Ra(PF6)2 (No. 1) was studied in r2SCAN+rVV10, where its calculated bandgap energy equals 8.27 eV. Within r2SCAN+U, Ba2VF6 (P21/c) is found to have a calculated bandgap energy of 2.99 eV. Within DFT-HSE06, a randomly substituted solid solution of CuBSe0.5S1.5 (No. 122) is found to have a calculated bandgap energy of 2.54 eV. A randomly substituted solid solution of BP0.031N0.969 (No. 216) was studied in DFT-HSE06, where its calculated bandgap energy equals 5.24 eV. alpha-copper(II) diphosphate was studied in DFT-r2SCAN, where its calculated bandgap energy equals 1.61 eV. A randomly substituted solid solution of Ti0.143Pt0.857Se2 (No. 164) was studied in DFT-HSE06, where its calculated bandgap energy equals 0.53 eV. A randomly substituted solid solution of Mg0.114Cd0.886Se (No. 186) was studied in DFT-HSE06, where its calculated bandgap energy equals 1.79 eV. Within r2SCAN+U, iron(II) orthogermanate (No. 88) is found to have a calculated bandgap energy of 1.65 eV. Experimentally, Fe2GeO4 (spinel, Fd-3m) has an optical gap of 2.3 eV (single crystal, approximate, optical absorption edge).